* D019 trinickel aluminide, Al_Ni×, 24-atom cell, Ni-rich: hybrid DFT (HSE06) (remark: doubtful: it includes the strain energy of another functional's geometry) defect formation enthalpy ΔHf 0.82 eV
* L12 trinickel silicide, Cr_Ni, 1 in 24: PBEsol+DMFT largest long-lived d-shell local moment in the paramagnetic state 2.806 μB, max. d-shell μ_inst 3.202 μB
* NiCuMg₂Ge₂(010) slab [Ibam], 18.5 Å film: DFT-PBEsol near-Fermi-level density of states (DOS, window half-width ≈ 0.2 eV) 0.489 states/eV per atom
* GaSc₂Te(110) slab [Cmcm], 8.0 Å film: DFT (r2SCAN) near-Fermi-level density of states (DOS, window half-width ≈ 0.2 eV) 0.876 states/eV per atom
* ScTe2 [C2/m], Ti substituting for Sc, 1 in 10: DFT (r2SCAN) substitution energy E_sub 1.30 eV
* Ti2Sn3Se10 [C2/m], sheet, 2 layers: r²SCAN+D3(BJ) cleaving energy 0.33 J m-2
* ordered Hf₀.₃₇₅Ti₀.₆₂₅N [R-3m]: PET-OMat-S (machine-learned potential) bulk modulus 262 GPa
* Al₃Co₅Fe₄ [Imm2]: EAM (force field) transverse elastic wave velocity in the polycrystal 3.156 km/s, Debye temperature from elastic constants 457.3 K